Computed values

rhombohedral CuCrS2 (copper chromium disulfide) (No. 160), neutral native S interstitial (S_i), 28-atom supercell, referenced to the pure elements by PBEsol -> formation enthalpy 1.62 eV
trigonal MgCdZnO3(11-20) slab (No. 156), 6.3-Å-thick slab by PBE -> average nearest-neighbor distance 1.985 Å, z_max − z_min of the slab's atomic positions 5.228 Å, shortest interatomic distance 1.910 Å
tetragonal WGeSi(1 1 0) slab (No. 107), 9.2-Å-thick slab by PBEsol -> surface energy γ 2.22 J/m^2
cubic aluminum phosphide, Zn-for-Al substitution (Zn_Al), substitution level 1/27 by PBE -> ΔE_sub 1.64 eV
Pb4SeS3 (Pm-3m) by MACE-MPA-0 (machine-learned potential) -> highest Γ-point phonon frequency of the simulation cell 100.3 cm⁻¹
orthorhombic CrTiHfN3 (No. 44), neutral Hf vacancy (V_Hf), supercell size: 30 atoms by r2SCAN+rVV10 -> electronic DOS in a window of about ±0.4 eV centered on the Fermi energy 0.242 states/eV per atom, degree of spin polarisation around EF -12.11 %, total magnetic moment per cell 10.78 μ_B, maximum atom-resolved spin moment 2.407 μ_B
hexagonal MnNiP (No. 189), As-for-P substitution (As_P) (next to 6 Mn and 3 Ni), substitution level 1/9 by HSE06 -> total magnetic moment per cell 33.45 μ_B, maximum atom-resolved spin moment 3.623 μ_B
rhombohedral TiBr3 (titanium tribromide) (No. 148), two-dimensional crystal, thickness of 2 layers by LDA -> electron work function 5.16 eV
cubic BaSrMgTeO6 (No. 216), neutral native Mg interstitial (Mg_i), supercell size: 40 atoms by HSE06@PBE -> calculated ε(lowest unoccupied) − ε(highest occupied) 2.134 eV
rhombohedral PtTe(10-11) slab (No. 166), 13.5-Å-thick slab by PBE -> electron work function 4.65 eV
monoclinic YSc4N5(1 0 0) slab (No. 12), 18.6-Å-thick slab by PBEsol -> average nearest-neighbor distance 2.157 Å, z_max − z_min of the slab's atomic positions 17.13 Å, shortest interatomic distance 2.003 Å
trigonal HgZnSe2(11-20) slab (No. 156), 4.1-Å-thick slab by PBEsol -> surface energy γ 0.19 J/m^2
rocksalt barium selenide(0 0 1) slab (No. 225), 13.1-Å-thick slab by TPSS -> valence band maximum below the vacuum level 4.20 eV; vs measured: BaSe (cubic, Fm-3m): ionisation energy = 4.7 eV (298 K, photoelectric threshold)
rhombohedral Ga2Al3Sb5 (No. 160), neutral Sb vacancy (V_Sb) (site 1 of 5), supercell size: 30 atoms by HSE06 (remark: doubtful: the moment doesn't fit the electron count, so bands are partly filled on this k-mesh) -> total magnetic moment per cell 0.500 μ_B, maximum atom-resolved spin moment 0.069 μ_B
orthorhombic Zr2TaAu (No. 40) by PBEsol -> cell volume per atom 19.1 A^3/atom
InCu3O2 (R-3m) by PBEsol -> lattice parameter a 5.733 Å, lattice parameter c 9.731 Å, crystallographic density Dx 6.070 g/cm³, average nearest-neighbor distance 1.936 Å, shortest interatomic distance 1.832 Å